When the reaction SiH2* → SiH* + H* (decomposition of an adsorbed fragment; the group's H moves to a surface Si atom that is two bonds from its site) bridging the two atoms of one dimer (Si and Si) on (001)-(2×1) surface of Si, clean away from the reaction site (2.36 nm² surface cell) is calculated with HSE06-D3(BJ)//r2SCAN+rVV10 (remark: not checked against measurements; the path was followed in a higher electronic state), the reaction energy is 0.14 eV.
We ran optB88-vdW//r2SCAN+rVV10 on the reaction Hf(MeCp)2Me(OMe) → Hf(MeCp)2(OMe)* + Me* (Hf(MeCp)2Me(OMe) = methoxo(methyl)bis(methylcyclopentadienyl)hafnium) on hydroxylated (-111) surface of monoclinic ZrO2, with 4.5 bridging OH groups per nm² (1.33 nm² supercell) (remark: not checked against measurements) and found that its reaction energy from the separated reactants to the adsorbed products is -1.46 eV.